Simulation summary

At the DFT-PBEsol level, Sr₂SiO₄ [P2₁/m] shows an elastic Debye temperature of 335.4 K.
At the rev-vdW-DF2 level, BaPtInSn₂ [Imm2] shows an elastic Debye temperature of 183.0 K.
At the DFT (r2SCAN) level, NbIrAl₂ [P4/mmm] shows an elastic Debye temperature of 445.6 K.
According to DFT-PBEsol, HfTaNb₂C₄ [Cmmm] has an elastic Debye temperature of 655.8 K.
According to DFT-PBEsol, BaLaIr [P3m1] has an elastic Debye temperature of 114.4 K.
At the DFT-PBEsol level, In₅AsSb₄ [Imm2] shows an elastic Debye temperature of 201.4 K.
At the DFT-PBEsol level, Pb₂CdS₂Se [Cm] shows an elastic Debye temperature of 186.3 K.
According to hybrid DFT (HSE06), Ba4SbBiO [I4mm] has an elastic Debye temperature of 185.2 K.
According to DFT-PBEsol, BaCaGe₄O₁₀ [P1] has an elastic Debye temperature of 460.1 K.
According to DFT-PBEsol, In₂Ga₂N₃Sb [Pm] has an elastic Debye temperature of 312.3 K.
According to SevenNet-l3i5 (machine-learned potential), Sr₆AlFeO₂ [Fm-3m] has an elastic Debye temperature of 244.3 K.
According to DFT-PBEsol, AlIn₃S₂Se₄ [Cm] has an elastic Debye temperature of 152.8 K.
According to DFT-PBEsol, HfPdGe [P-6m2] has an elastic Debye temperature of 321.0 K.
According to PET-MAD-S 1.6+D3(BJ) (machine-learned potential), Al₅PAs₃Sb [Imm2] has an elastic Debye temperature of 374.4 K.
At the DFT-PBEsol level, LuInS₂ [R3m] shows an elastic Debye temperature of 235.8 K.
At the DFT-PBEsol level, RbKPdBr₄ [Pmmm] shows an elastic Debye temperature of 134.5 K.